Calculated properties

| formula | symmetry | case | functional | remark | result |
|---|---|---|---|---|---|
| breaking of the Ga-O bond in a cluster model of Ga₂O₃, Ga(OH)F(H₂O)-OGa(OH)₂(H₂O), by aqueous H₂O₂ along a pathway that preserves the latter's O-O bond | - | 3 additional explicit H₂O, etchant at 1 mol L⁻¹, path starting with binding of the new group at the metal center | PBE0-D3(BJ)/SMD//B3LYP-D4 | this method missed its lab check; includes the metal's uptake of water; the metal may hold too few waters; forms with a further bridge, which can be much lower, were left out | complexation free energy at 25 °C (reactant complex minus separated reactants) -9.1 kJ mol⁻¹; Gibbs free energy of the first transition state (Ga-O bond formation) relative to the separated reactants at 25 °C 14.9 kJ mol⁻¹; ΔG(INT1) at 25 °C relative to separated reactants (scissile bond intact, incoming non-water ligand coordinated to the metal) 3.7 kJ mol⁻¹; ΔG(separated reactants → TS2) at 25 °C with 2 H transfers in TS2 14.5 kJ mol⁻¹; ΔG(separated reactants → Int2) at 25 °C, with the bond still intact and a new ligand other than water on the metal -2.2 kJ mol⁻¹; G_rel of the 3rd TS (Ga–O bond scission with H transfer, T = 25 °C, zero at isolated reactants) 25.4 kJ mol⁻¹ |
| reactant complex of the gas-phase ligand exchange Rh(EtCp)(CO)2 + AlCl3 → RhCl(CO)2 + Al(EtCp)Cl2 | - | singlet spin state | ωB97X-D3(BJ) | - | entropy relative to the separated reactants at 298 K and 1 bar -187.4 J/(mol K); Rh–Al bond length (additional bond between the reactants) 2.52 Å; Mayer bond order of the extra rhodium–aluminum bond connecting the two reactant fragments 0.42; Hirshfeld charge of the first reactant fragment 0.48 e |
| α-gallium mononitride | - | vacancy–Si defect pair (V_Ga–Si_Ga), charge 0, C1 symmetry, local vibrational mode: the 7th highest of 7, in a phonon gap | DFT (r2SCAN) | its lab check passed, but had no case like this; the ground state's spin is unsure | ²⁸Si→³⁰Si isotope shift of the harmonic frequency for the defect's Si atom -5.4 1/cm |
| Ir(111) surface with a 1/4 ML (2×2) oxygen overlayer in fcc hollow sites | - | surface O atom (bonded to Ir, and to Ti of the adsorbate; 0.8 Å above the adsorbate-free surface's top heavy atom) beside reacted TiBr4 (split into Br3Ti (on Ir and O) and Br (on Ir)), surface coverage 0.98 nm⁻² | r2SCAN on r2SCAN+rVV10 geometries | other products may be lower | ground-state Bader charge of O -0.92 e; Bader charge of O with the core hole (hole charge included) -0.66 e |
| AlAs (F-43m) with Si on 6.25% of the Al sites (1.4×10²¹ cm⁻³) | - | periodic array of neutral dopants, at the undoped r2SCAN lattice, no spin-orbit coupling | HSE06 on r2SCAN geometries | not checked against measurements | Fermi level relative to the conduction band minimum of the undoped host at the same electron concentration with a jellium background 0.514 eV |
| α-germanium(II) selenide | - | Sn substituting for Se (Sn_Se) | DD-RSH-CAM | - | nearest-neighbour distance d_NN of Sn (neighbour: Ge), charge +4 2.68 Å; tin displacement from the lattice site in the +4 charge state 1.89 Å; nearest-neighbour distance d_NN of Sn (neighbour: Ge), charge +2 2.69 Å; tin displacement from the lattice site in the +2 charge state 0.90 Å |
| perovskite SrZrO3 with 1 Zn for Sr in 8 formula units | - | stress-free, space group Pm, pseudocubic axes a ≤ b ≤ c | DFT-PBEsol | the same calculation in PBEsol on the r2SCAN+rVV10 structure missed its lab check | a-axis high-frequency permittivity ε_∞ 4.76; optical dielectric constant along the b axis 4.66; optical-frequency dielectric constant for E ∥ c 4.64 |
| Si | Fd-3m | interstitial As at the Frank partial of interstitial type, Burgers vector 1/3⟨111⟩, line along ⟨110⟩, fault plane (111), core structure: 5/7 ring, with every atom fourfold, one defect per 15.4 Å of line | DFT (r2SCAN) | this method missed its lab check | segregation energy to the dislocation with E_F at VBM + 0.16 eV, sign chosen so that positive means attraction 2.93 eV; segregation energy to the dislocation with E_F at VBM + 0.42 eV, sign chosen so that positive means attraction 2.67 eV |
| hydroxylated monoclinic HfO2(-111), with 2.3 terminal OH and 2.3 bridging OH per nm² | - | band of the Hf-O stretch of OH bonded to Hf (mixed with the torsion of OH bonded to Hf; 3 modes per cell) at the reacting site before the step O-H* + HfI4 → O-HfI3* + HI, 1.3 nm² cell | r2SCAN+rVV10 | such values missed their lab check in r2SCAN+rVV10; less sure, as it couples to atoms that were held | harmonic wavenumber of the lowest mode in the band 518 1/cm; ω_harm (highest mode of the band) 542 1/cm; vibrational wavenumber (harmonic, probing field normal to the surface) 541 1/cm; harmonic vibrational frequency (E ∥ surface) 535 1/cm |
| BAs (F-43m) with O on 3.12% of the As sites (1.1×10²¹ cm⁻³) | - | periodic array of neutral dopants, at the undoped r2SCAN lattice, site symmetry mm2, no spin-orbit coupling | HSE06 on r2SCAN geometries | not checked against measurements; another form is close in energy, and other methods may prefer it | net magnetic moment per dopant 1 Bohr magnetons; local magnetization on O 0.03 Bohr magnetons; moment carried by the atoms neighbouring oxygen 0.35 Bohr magnetons |
| amorphous phase of HfSiO₄ | - | reaction Si-O + HCl → Si-Cl + H-O of one molecule with one Si-O bond, one bond chosen for product stability, 1.6 Å long, coordination 4 O at the attacked Si and 2 Si at the leaving O, angle at that O 130° | PBE0-D3(BJ) on r2SCAN+rVV10 geometries | a learned potential made the glass | theoretical band gap at Γ of the host cell before the molecule is added 6.72 eV |
| single interstitial Ag atom in a-GeSe₂ | - | Fermi level at the middle of the band gap | DD-PBE0 on r2SCAN geometries | not checked against measurements; a learned potential made the glass; no lower charge was tried; the guest binds to a flaw of the glass in some cells | preferred charge state -1 e |
| α-cristobalite SiO₂(101) slab with 4.9 Si-bound CH₃ per nm² of surface | - | C atom (in CHF2; bonded to H and 2 F, and to C of the surface) of reacted CF2 (turned into CHF2 (with H from the slab, on C)), surface coverage 0.61 nm⁻² | HSE06 ΔSCF on r2SCAN+rVV10 geometries | not checked against measurements; other products may be lower | ΔBE(C 1s) vs. gas-phase CF₂ (reference C bonded to 2 F) -3.84 eV |
| reaction Ni(acac)2* → Ni(acac)* + acac* on Ni/Si-terminated NiSi(111) precovered with 5.2 Cl per nm² | - | 1.54 nm² cell, acac: acetylacetonate | harmonic transition-state theory on RPBE//rev-vdW-DF2 | the layer rearranges into a higher form than its reference, and a lower one may exist; the search may have missed a lower arrangement of the layer; a lower path may have been missed; the saddle is mainly another motion than the bond's breaking; may be too fast, as any rise to the separated fragments isn't counted; DFT didn't follow the whole path; the reactant is unbound in this method, so this means little | log10 of the forward rate coefficient in s⁻¹ at 200 °C 10.0; log10 of the forward rate coefficient in s⁻¹ at 300 °C 10.6; log10 of the forward rate coefficient in s⁻¹ at 400 °C 11.0 |
| initially bare bixbyite In2O3(111), after adsorbing 6.8 H per nm² | - | reaction 1/2 H2(g) → H(surface), 1.78 nm² cell | HSE06//r2SCAN+rVV10 | not checked against measurements; a rebuilt layer, which a real surface needn't reach; electrons probably enter the slab's conduction band, so it's sensitive to the cell and method | mean ΔE_rxn from zero up to this coverage -0.40 eV; coverage-averaged reaction energy, 4.5 nm⁻² → this coverage -0.47 eV |
| Cl loss from adsorbed Al(CH₃)₂Cl to give Al(CH₃)₂* and Cl* on the Al/Sc termination of Al₃Sc(111) after preadsorption of 5.2 I atoms nm⁻² | - | slab cell with a surface area of 1.16 nm² | optB88-vdW//rev-vdW-DF2 | the same calculation in rev-vdW-DF2 missed its lab check on clean surfaces' barriers; the layer rearranges into a higher form than its reference, and a lower one may exist; the saddle has no imaginary mode on a rigid slab | activation barrier relative to the adsorbed reactant 0.40 eV |
| amorphous indium-gallium oxide (1:2 In:Ga) | - | Ga atom (bonded to 4 O; 2.88 Å from the defect) at an O vacancy holding one H (charge -1; as H on metal; the missing O was bonded to 3 Ga; nearest metals Ga at 1.6 Å, In at 2.2 Å, Ga at 2.3 Å, Ga at 2.9 Å and Ga at 3.4 Å) | DFT (r2SCAN) | not checked against measurements; a learned potential made the glass; metals trap two of the electrons, and in HSE06 such forms are almost never as stable as charge +1; without the cell's charged background, about 0.2 eV higher per unit of positive charge; with the core hole its sign may differ | Ga 1s XPS binding energy shift (initial-state approximation) referenced to the mean of all Ga sites in the defect-free film 0.00 eV; initial-state chemical shift of the Ga 1s XPS binding energy from the same atom's defect-free value -0.01 eV |
| a single Cu adatom on Ta(110) with Mn in a quarter of its top layer | - | - | transition-state theory on RPBE with PBEsol's prefactor | not checked against measurements; the clean slab's structure differs between functionals; the added element's arrangement is assumed | site-to-site jump frequency per path along the easiest direction at 25 °C 9600 s⁻¹; site-to-site jump frequency per path along the easiest direction at 100 °C 460000 s⁻¹; site-to-site jump frequency per path along the easiest direction at 250 °C 3.8e+07 s⁻¹; site-to-site jump frequency per path along the easiest direction at 400 °C 4.4e+08 s⁻¹ |
| GeH(GeH₃)(OH)-GeH₃ germanium cluster model with its Ge-Ge bond oxidized by H₂O₂ and HCl in aqueous solution | - | 3 more explicit waters, c(etchant) = 1 mol/L, etchant preassembled, oxidation in multiple steps | ωB97M-V/C-PCM//B3LYP-D4 | this method missed its lab check; in ωB97M-V/SMD it lies below a neighboring minimum, so is no barrier from that side | relative Gibbs energy of TS2 (hydrogen transfer, 25 °C, separated reactants as zero) 21.3 kJ mol⁻¹ |
| an O vacancy holding one H in amorphous In-Ge oxide (In:Ge = 5:1) | - | mean over sites | HSE06 (relaxed in HSE06) | a learned potential made the glass; not checked against measurements; in r2SCAN it would probably ionise first at some sites | lowest saddle-point energy relative to the initial site for one H hop between metals, q = +1 1.39 eV; minimum barrier for a single hop converting M–H to hydroxyl, q = +1 1.07 eV |
| a shorted capacitor of polar (Pca21) Hf0.5Zr0.5O2 (001) on Ti-ended TiN(111) and under Ir(111) | - | 8 cation planes thick, ordered alloy, rock-salt TiN and fcc Ir strained to fit the film, abrupt single-domain model, polarization counted from cubic fluorite, polarized toward the top interface | r2SCAN+rVV10 | not checked against measurements; the top electrode is strained by up to 6.9% | out-of-plane polarisation at the film centre normalised to the bulk value 127 % |
| product complex of the gas-phase oxygen transfer IrCl(CO)2 + N2O → IrOCl(CO)2 + N2 | - | singlet spin state | r2SCAN-D4//ωB97X-D3(BJ) | not checked against measurements; strong spin-orbit coupling is left out | ΔH(298 K) relative to separated reactants -52.5 kJ mol⁻¹ |
| θ-aluminum(III) oxide | - | H–vacancy defect pair (Hᵢ–V_Al), charge +1, spin 3/2, on the Al site with 4 O at a mean 1.77 Å, about Cs symmetry, nucleus: O with 3 Al at 1.75 to 1.85 Å, 2.65 Å from the atom with the most spin, mean of 2 alike | hybrid DFT (HSE06) | - | principal component of A(¹⁷O) with the smallest absolute value -0.66 MHz; ¹⁷O A-tensor eigenvalue of intermediate magnitude -1.17 MHz; ¹⁷O A-tensor eigenvalue of largest magnitude -6.03 MHz; core contribution to the ¹⁷O Fermi contact term 1.42 MHz |
| O absorbed interstitially just beneath the CoSi(100) surface with Co/Si termination | - | adsorbate density 10.3 O nm⁻² (8/cell), lowest-energy position of the weakest-bound atom for depths from 2.15 to 4.3 Å, remaining adsorbates on the surface | r2SCAN+rVV10 on rescaled rev-vdW-DF2 geometries | the same calculation in rev-vdW-DF2 missed its lab check on pure metals; the slab may have a lower magnetic state; reference state: metastable, as a structure with a displaced host atom lies lower | relative energy (on-surface oxygen taken as zero) 3.10 eV |
| non-crystalline In–Ga–Zn oxide with [In]:[Ga]:[Zn] = 1:3:6 | - | Ga atom (with a share of the trapped electrons; neighbours O at 1.90, 1.94 and 1.99 Å; nearest metal Zn at 2.47 Å; 1.79 Å from the defect) at an O vacancy holding one H (charge -1; as H on metal; the missing O was bonded to 1 Ga and 3 Zn; nearest metals Zn at 1.7 Å, Ga at 1.8 Å, Zn at 2.1 Å, Zn at 2.1 Å and Ga at 3.4 Å) | DFT (r2SCAN) | not checked against measurements; a learned potential made the glass; it may ionize in a larger cell; metals trap two of the electrons, and in HSE06 such forms are almost never as stable as charge +1; without the cell's charged background, about 0.2 eV higher per unit of positive charge; with the core hole its sign may differ | Ga 1s XPS binding energy shift (initial-state approximation) referenced to the mean of all Ga sites in the defect-free film -0.22 eV; initial-state chemical shift of the Ga 1s XPS binding energy from the same atom's defect-free value -0.31 eV |
| 4H-SiC | P63mc | interstitial C next to interstitial F, 4H polytype, charge -3, atom: F with 4 Si at 1.89 to 1.98 Å and 7 C at 2.30 to 2.43 Å, part of the defect | HSE06 ΔSCF on r2SCAN geometries | such values missed their lab check, which had only other elements | F 1s core-level shift with respect to F_C in the +1 charge state -3.40 eV |
| a-La₂O₃/a-SiO₂ interface with a nearby oxygen vacancy | - | 1.2 Å into the amorphous SiO2 from interface 1, total charge 0, reaction: Si-Si + HF → Si-F + H-Si | HSE06 + transition-state theory with a kT/h prefactor | one path at one site in one model; may include a change elsewhere in the stack; the products have a lower arrangement; not checked against measurements | common logarithm of the zero-point-corrected back-reaction rate in s⁻¹ at 125 °C -20.8; common logarithm of the zero-point-corrected back-reaction rate in s⁻¹ at 400 °C -6.8 |
| (001)-oriented polar orthorhombic Hf₀.₅Zr₀.₅O₂ (space group Pca2_1) between short-circuited (110)-oriented molybdenum electrodes | - | 8 cation planes thick, ordered alloy, bcc Mo strained to fit the film, abrupt single-domain model, polarization counted from cubic fluorite, with V in place of all the outermost cations and 1/2 O added for each outermost cation at its top interface, polarized toward the top interface | RPBE on r2SCAN+rVV10 geometries | not checked against measurements; sensitive to spin | through-thickness electric field in the film (positive along P, negative against it) 3.4 MV/cm |
| gaseous RhCp(NCMe) | - | name: (acetonitrile)(cyclopentadienyl)rhodium | B2GP-PLYP-D3(BJ)//ωB97X-D3(BJ) | - | S–T gap E_triplet − E_singlet (without ZPVE) 0.70 eV |
| amorphous phase of Zn₂SiO₄ | - | reaction Si-O + HCl → Si-Cl + H-O of one molecule with one Si-O bond, at one 1.66 Å bond picked for a low transition state and for a low product, with the attacked Si bonded to 4 O, and the leaving O to 1 Si and 2 Zn at angles of 125° and 130° to the bond | r2SCAN+rVV10 | this method missed its lab check on reaction energies; a learned potential made the glass; other bonds change too; the search is unsure in glasses with a metal; the molecule splits at another bond first | Gibbs free energy of reaction at 25 °C with each gas at 1 bar 0.12 eV; Gibbs free energy of reaction at 400 °C with each gas at 1 bar 0.70 eV; Gibbs free energy of reaction at 900 °C with each gas at 1 bar 1.45 eV |
| protonolysis reaction SiF₄(g) + H₂O₂(g) → SiF₃OOH(g) + HF(g) | - | - | CCSD(T)//ωB97X-D3(BJ) | - | 298 K reaction enthalpy 52.1 kJ mol⁻¹ |
| protonolysis reaction InCl₃(g) + HBr(g) → InBrCl₂(g) + HCl(g) | - | - | PBE0-D3(BJ)//ωB97X-D3(BJ) | the same calculation in ωB97M-V missed its lab check on activation energies; the saddle lies below the separated products | enthalpic barrier at 298 K from infinitely separated reactants along the singlet reaction path -31.4 kJ mol⁻¹ |